| Formula | Symmetry | System | Theory | Remark | Result |
|---|---|---|---|---|---|
| a-SiO₂ with CH₃ bonded to surface Si at 4.1 groups/nm² | - | surface C atom (bonded to 3 H, and to C of the adsorbate; 0.2 Å above the adsorbate-free surface's top heavy atom) beside reacted 2,2,6,6-tetramethyl-3,5-heptanedione (enol) (turned into C12H23O2 (with CH3 from the slab, on Si)), surface coverage 0.34 nm⁻² | PBEsol ΔSCF on r²SCAN+rVV10 geometries | its lab check passed, but had no case like this; one small patch, and a learned potential made the glass; other products may be lower | core-level C 1s binding energy (from the vacuum level of the adsorbate-free surface, calibrated to one measured line) 289.36 eV |
| the gas-phase reaction AlMe2(OiPr) + NH3 → AlMe2(NH2) + iPrOH | - | - | r²SCAN-D4//PBE0-D3(BJ) | not checked against measurements; the saddle lies below the separated products; the reactants first form a complex; the barrier from the reactants' complex may be much higher | activation enthalpy at 298 K (one step, from separated reactants) -37.1 kJ/mol |
| gas-phase dissociative electron attachment e⁻ + Ga(OEt) → Ga⁻ + OEt | - | - | PBE0-D3(BJ)//ωB97X-D3(BJ) | not checked against measurements; an atom's spin-orbit lowering may be too small; a structure keeps a stray imaginary mode | thermochemical threshold energy at 0 K 3.54 eV |
| amorphous Na2Si2O5 | - | reaction Si-O + H2O → Si-OH + H-O of one molecule with one Si-O bond, at one 1.63 Å bond picked as typical, with the attacked Si bonded to 4 O, and the leaving O to 2 Si and 1 Na at angles of 117° and 122° to the bond, in the product | r²SCAN+rVV10 | a learned potential made the glass; other bonds change too | distance from the attacked Si to the leaving O 3.59 Å; distance from the attacked Si to the molecule's O 1.78 Å; distance from the molecule's O to the transferred H 3.22 Å; distance from the leaving O to the transferred H 1.04 Å |
| self-trapped holes (a peroxide at charge +2) in amorphous In-Zn oxide (In:Zn = 1:3) | - | on atoms within a few Å of an O site at the top of the valence band, originally bonded to Zn at 1.98 Å, Zn at 1.98 Å, In at 2.07 Å, Zn at 2.14 Å | HISS | a learned potential made the glass; not checked against measurements, and a related check on crystals missed; a single hole may be bound too weakly; one site in one model | transition level below conduction band (+2/+1) 1.14 eV; transition level below conduction band (+1/0) 2.38 eV; transition level above valence band (+2/+1) 1.90 eV; transition level above valence band (+1/0) 0.65 eV |
| Ba-doped Sr₂TiO₄ (Ruddlesden-Popper phase, 4 Sr replaced per 4 formula units) | - | lowest arrangement found, stress-free, space group P4/nmm, the ideal Ruddlesden-Popper cell's axes a ≤ b | PBEsol on r²SCAN+rVV10 geometries | not checked against measurements | mean Born effective charge of Ba along a 2.73 e; mean Born effective charge of Ba along b 2.73 e; mean Born effective charge of Ba along c 2.77 e; mean Born effective charge of Sr along a 2.36 e; mean Born effective charge of Sr along b 2.36 e; mean Born effective charge of Sr along c 2.79 e |
| In_Rh in RhSi(011) (structure type MnP, Si termination, depth 0.5 Å) | - | indexed with b < a < c, In off-site after relaxation | rev-vdW-DF2 | this method missed its lab check on pure metals; reference state: a whole plane shifted sideways, so it may depend on the slab's size | segregation energy (from the like site 3.3 Å deep, negative if this site is favored) -1.41 eV |
| clean (0001)-oriented α-Al₂O₃ surface | - | surface O atom (bonded to 3 Al, and to Mo of the adsorbate; level with the adsorbate-free surface's top heavy atom; one of 2 alike) beside reacted MoF6 (split into F4Mo (on Al and O) and 2 × F (on Al)), surface coverage 0.73 nm⁻² | r²SCAN+rVV10 | other products may be lower | shortest bond length O-Al 1.94 Å; longest bond length O-Al 2.09 Å; bond length O-Mo (to the adsorbate) 2.08 Å |
| gas-phase dissociative ionization e⁻ + Ta(O)Me2 → Ta(O)Me + CH3⁺ + 2 e⁻ | - | - | B2GP-PLYP-D3(BJ)//ωB97X-D3(BJ) | not checked against measurements | thermochemical threshold energy at 0 K 13.13 eV |
| gas-phase dissociative ionization e⁻ + GeMeI3 → GeI3⁺ + CH3 + 2 e⁻ | - | - | CCSD(T)//ωB97X-D3(BJ) | not checked against measurements | thermochemical threshold energy at 0 K 10.56 eV |
| amorphous InGaZnO4 of low density (5.53 g/cm³) | - | Zn atom (bonded to 4 O; 3.28 Å from the defect) at an O vacancy (charge 0; the missing O was bonded to 1 Ga and 2 Zn; nearest metals Zn at 1.7 Å, Ga at 1.9 Å, Zn at 2.5 Å, Zn at 3.3 Å and Ga at 3.8 Å) | LAK on r²SCAN geometries | such values missed their lab check; a learned potential made the glass; it may ionize in a larger cell | quadrupole coupling C_Q of ⁶⁷Zn 30.4 MHz |
| W(110) (clean surface) | - | reaction MoO2(acac)2 → MoO2(acac)* + acac* (MoO2(acac)2 = bis(acetylacetonato)dioxomolybdenum), supercell area of 1.48 nm² | RPBE//r²SCAN+rVV10 | r2SCAN+rVV10 missed its lab check on barriers; a higher saddle may lie on the way; other bonds change too | transition-state energy (relative to the separated reactants) -1.71 eV |
| amorphous In-Ga-Zn-O (In:Ga:Zn = 2:1:1) | - | O atom (neighbours Zn at 2.01 Å (which has 4 O), In at 2.17 Å (5 O), In at 2.19 Å (5 O), In at 2.42 Å (5 O); 2.49 Å from the defect) at an O vacancy holding two H (charge 0; as two H on metals; the missing O was bonded to 2 In and 2 Zn; nearest metals Zn at 2.0 Å, In at 2.1 Å, In at 2.2 Å, Zn at 2.5 Å and Zn at 3.4 Å) | LAK on r²SCAN geometries | such values missed their lab check; a learned potential made the glass | quadrupole coupling C_Q of ¹⁷O 2.36 MHz; field-gradient asymmetry η 0.86 |
| gas-phase reaction [BeBr2]2 → 2 BeBr2 | - | - | ωB97M(2)//PBE0-D3(BJ) | not checked against measurements | dissociation enthalpy at 298 K 97.2 kJ/mol |
| tetragonal (P42/nmc) HfO2 with Yb on 18.8% of the cation sites and compensating vacancies on 4.69% of the O sites | - | stress-free, one quasi-random Hf26Yb6O61 cell | LDA | not checked against measurements; the tetragonal cell is distorted, and is tetragonal only on average; nearer to cubic than to tetragonal | mean optical permittivity 5.01 |
| lanthanum–silicon co-doped tetragonal HfO₂ (P42/nmc), on 6.25% and 3.12% of cation sites respectively, with 1.56% of O sites vacant as compensation | - | cell and ions relaxed to zero stress, single Hf₂₉La₂SiO₆₃ SQS cell | r2SCAN | not checked against measurements; the tetragonal cell is distorted, and is tetragonal only on average; the cell is held, and may deform if free | mean optical permittivity 4.62 |
| wurtzite GaN doped with 50% Sc on the cation sites | - | (0001) film, -3% biaxial strain, one Ga₂₄Sc₂₄N₄₈ SQS, lowest-barrier unconstrained switching path found, 48 f.u. | r²SCAN+rVV10 | not checked against measurements | switching barrier 82.0 meV per formula unit |
| cubic boron arsenide | - | interstitial H diffusion, path: the lowest for long-range travel, charge -1 | HSE06 | not checked against measurements | lowest principal value of the saddle's elastic dipole less the ground state's orientation average (positive if it expands the crystal) -12.5 eV; middle principal value of the saddle's elastic dipole less the ground state's orientation average (positive if it expands the crystal) -1.8 eV; highest principal value of the saddle's elastic dipole less the ground state's orientation average (positive if it expands the crystal) 15.8 eV |
| the reaction Al(CH3CH(CH2)CH3)2Cl* → Al(CH3CH(CH2)CH3)2* + Cl* on Al-terminated Al3Ta(110) | - | - | optB88-vdW//rev-vdW-DF2 | the same calculation in rev-vdW-DF2 missed its lab check; a pose with a barely broken bond is lower | activation barrier from the adsorbed reactant 0.37 eV |
| aqueous half-reaction [Mo(OH)4(H2O)2] + H⁺ + e⁻ ⇌ [Mo(OH)3(H2O)3] | - | - | r²SCAN-D4/SMD//B3LYP-D4 with no outer waters | the same calculation in ωB97M-V/SMD missed its lab check; the method's mean absolute error on like measurements is 0.26 V | standard reduction potential vs SHE -0.78 V |
| EI fragmentation of gaseous Pd(CO) to Pd⁺ (Pd(CO) + e⁻ → Pd⁺ + CO + 2e⁻) | - | - | B2GP-PLYP-D3(BJ)//ωB97X-D3(BJ) | not checked against measurements | thermochemical threshold energy at 0 K 10.30 eV |
| amorphous In-Ga-Zn-O (In:Ga:Zn = 3:1:1) | - | In atom (bonded to 5 O; 2.80 Å from the defect) at interstitial H (charge -1; as H on metal; nearest metals In at 2.0 Å, In at 2.0 Å, In at 2.8 Å, In at 2.9 Å and In at 3.0 Å) | LAK on r²SCAN geometries | such values missed their lab check, which had only other elements; a learned potential made the glass; usually not the lowest form at this charge; includes a lasting rearrangement of the glass | quadrupole coupling C_Q of ¹¹⁵In 234 MHz |
| lone indium adatom on suspended monolayer graphene with a single C vacancy whose 3 bordering atoms are all nitrogen substitutionals | - | - | RPBE on r²SCAN+rVV10 geometries | the same calculation in r2SCAN+rVV10 missed its lab check | binding energy (at its deepest site, against the free atom, positive if bound) 3.02 eV; energy relative to the free atom (at the transition state for passing through) 2.20 eV; energy relative to an adatom on the pristine sheet (at its deepest site) -2.66 eV; energy relative to an adatom on the pristine sheet (at the transition state for passing through) 2.56 eV |
| Cl atom transfer from adsorbed SiH₂Cl₂ to the Si-terminated (112) surface of tetragonal WSi₂, leaving SiH₂Cl* | - | - | harmonic transition-state theory on r²SCAN+rVV10//rev-vdW-DF2 | the same calculation in rev-vdW-DF2 missed its lab check on barriers | log10 of the forward rate constant in s⁻¹ (200 °C) 6.0; log10 of the forward rate constant in s⁻¹ (300 °C) 7.0; log10 of the forward rate constant in s⁻¹ (400 °C) 7.8; log10 of the backward rate constant in s⁻¹ (300 °C, per site at unit coverages) -5.2; log10 of the reaction probability per collision from the gas (300 °C) -5.6 |
| amorphous Si₃N₄ surface with 4.3 NH₂ nm⁻² and 4.3 NH nm⁻² | - | trimethylamine adsorbed, supercell area of 1.16 nm² | r²SCAN+rVV10 | one patch of a glass that a learned potential made; the slab has a lower form | shortest distance from the molecule's N to the surface's H 2.10 Å; net Bader charge of the adsorbed molecule 0.00 e |
| Si₀.₅Ge₀.₅(100)(2×1) surface with one hydrogen atom bonded to each end of every dimer | - | surface Ge atom (bonded to 2 Ge and Si; 0.2 Å above the adsorbate-free surface's top heavy atom) beside reacted 1,3-dimethylimidazol-2-ylidene (turned into C5H9N2 (with H from the slab, with no bond to the surface)), surface coverage 0.82 nm⁻² | PBEsol ΔSCF on r²SCAN+rVV10 geometries | one random arrangement of the alloy; a 3p hole stands in for the 3d one; other products may be lower | core-level Ge 3d5/2 binding energy (from the vacuum level of the adsorbate-free surface, calibrated to one measured line) 33.33 eV; core-level Ge 3d5/2 binding-energy shift (relative to the substrate's own line) -0.36 eV |
| hafnium oxide | Pca2₁ | W-for-Hf substitution (WHf) | HSE06 | - | distance from the W atom to its nearest neighbour, O (charge +2) 1.82 Å; displacement of the W atom from the lattice site (charge +2) 0.03 Å; distance from the W atom to its nearest neighbour, O (charge +1) 1.93 Å; displacement of the W atom from the lattice site (charge +1) 0.04 Å; distance from the W atom to its nearest neighbour, O (charge 0) 2.04 Å; displacement of the W atom from the lattice site (charge 0) 0.05 Å |
| P21/c HfO₂ with 6.25% of the cations replaced by Gd and 6.25% by Nb | - | cell and ions relaxed to zero stress, single Hf₂₈Gd₂Nb₂O₆₄ SQS cell | r²SCAN+rVV10 | - | density 9.801 g/cm³; effective polar phonon frequency 337 cm-1 |
| K + Ni system (two neutral atoms in free space) | - | lowest state found, E(AB) − E(A) − E(B) | scalar-relativistic PBE0 | not checked against measurements | interaction energy (0.5 Å apart) 1012.1 eV; interaction energy (0.6 Å apart) 538.9 eV; interaction energy (0.7 Å apart) 293.3 eV; interaction energy (0.8 Å apart) 168.8 eV; interaction energy (0.9 Å apart) 102.2 eV; interaction energy (1 Å apart) 63.70 eV |
| amorphous In-Ga-Zn-O (In:Ga:Zn = 1:1:4) | - | O atom (bonded to 4 Zn; 3.67 Å from the defect) at interstitial H (charge -1; as a hydroxyl; nearest metals Zn at 2.2 Å, Zn at 2.3 Å, In at 2.5 Å, Zn at 2.7 Å and Zn at 2.9 Å) | r2SCAN | such values missed their lab check; a learned potential made the glass; metals trap two of the electrons, and in HSE06 such forms are almost never as stable as charge +1; includes a lasting rearrangement of the glass; the sign means little, as η is near 1 | quadrupole coupling C_Q of ¹⁷O 2.39 MHz; field-gradient asymmetry η 0.93 |
| borophosphosilicate glass with three B and two P to 14 Si (modelled as Si28B6P4O75) | - | one CH4 molecule, at one cell's bottleneck, in a ring of 5 Si, 1 B, 1 P and 7 O atoms, centred 1.93 Å from the nearest atom of the undisturbed glass, closest contact H to O 2.10 Å | r²SCAN+rVV10 | the glass is a bond-switching model | length of the hop over the barrier 5.0 Å; largest net move of an atom of the glass in the hop over the barrier 0.5 Å; barrier of that single hop from its shallower side (at coarser settings) 0.64 eV; barrier of that single hop from its deeper side (at coarser settings) 1.48 eV |
| amorphous In-Ga-Zn-O (In:Ga:Zn = 5:1:6) | - | O vacancy (charge +1; the missing O was bonded to 3 In and 1 Zn; nearest metals Zn at 1.8 Å, In at 2.3 Å, In at 2.5 Å, In at 2.8 Å and In at 2.9 Å) | HSE06 | not checked against measurements; a learned potential made the glass; it may ionize in a larger cell | energy relative to the mean of the two neighbouring charge states (positive if this form is never stable) 0.96 eV |